Calculated properties

compound, space group, method, volume [Å³/atom]
Ge₇Si₈TeS₃₂, P2, r²SCANh, 23.6